DFT results

DFT-LDA predicts that hexagonal SrLi2Al3 in P6/mmm has a density of states within about 0.2 eV of the Fermi level of 0.404 states/eV per atom.

HISS+SOC gives cubic Hf3ZnN in Pm-3m a density of states within about 0.2 eV of the Fermi level of 0.433 states/eV per atom.

r²SCAN+SOC predicts that tetragonal Cd3Pt4Li in I4/mmm (constrained to the Cd3Pt4In lattice) has a density of states within about 0.2 eV of the Fermi level of 0.301 states/eV per atom.

r2SCAN meta-GGA gives AgCuZnGeTe4 in I-4 a density of states within about 0.2 eV of the Fermi level of 0.068 states/eV per atom.

DFT-LDA predicts that tetragonal Nb3MoRu2 in P4/mmm (remark: doubtful) has a density of states within about 0.2 eV of the Fermi level of 0.799 states/eV per atom.

optB88-vdW gives monoclinic Sc4SiSeS2 in P2/m a density of states within about 0.2 eV of the Fermi level of 0.414 states/eV per atom.

WC predicts that hexagonal La2PtPdP2 in P-6m2 has a density of states within about 0.2 eV of the Fermi level of 0.354 states/eV per atom.

HISS predicts that VP4 in C2/c (-2.4% biaxial strain in the (100) plane) has a density of states within about 0.2 eV of the Fermi level of 0.259 states/eV per atom.

r²SCAN+rVV10 gives tetragonal Zn3Al2 in I4/mmm a density of states within about 0.2 eV of the Fermi level of 0.262 states/eV per atom.

r²SCAN+rVV10 gives Ta2MoSe4Te2 in P3m1 (-3.6% uniaxial strain along [11-20], other dimensions held) a density of states within about 0.2 eV of the Fermi level of 0.570 states/eV per atom, an energy relative to the unstrained cell of 15.05 meV/atom and a uniaxial stress, positive in tension of -5.792 GPa.

rMS-RPBEl predicts that cubic Ba2SrSc in F-43m has a density of states within about 0.2 eV of the Fermi level of 1.538 states/eV per atom and a mean Fermi velocity of 1.963 10⁵ m/s.

AM05 predicts that B2 WMo in Pm-3m has a density of states within about 0.2 eV of the Fermi level of 0.518 states/eV per atom, a mean Fermi velocity of 6.448 10⁵ m/s and an energy relative to the Cmmm structure of -10.78 meV/atom.

rev-vdW-DF2 predicts that tetragonal SrAlSi in P4/nmm (constrained to the CaAlSi lattice) has a density of states within about 0.2 eV of the Fermi level of 0.700 states/eV per atom.

rMS-RPBEl gives TaAu2 in P6/mmm a density of states within about 0.2 eV of the Fermi level of 0.306 states/eV per atom and a mean Fermi velocity of 6.678 10⁵ m/s.

HSE03 predicts that trigonal Ga2AlP2As in P-3m1 has a density of states within about 0.2 eV of the Fermi level of 0.304 states/eV per atom.

DFT (PBEsol) gives tetragonal BaCuPF in P4/nmm a density of states within about 0.2 eV of the Fermi level of 0.332 states/eV per atom, a shear modulus (Hill average) of 36.16 GPa, a Young's modulus (Hill average) of 92.64 GPa, an elastic constant C11 of 134.7 GPa, an elastic constant C12 of 28.98 GPa and an elastic constant C13 of 52.76 GPa.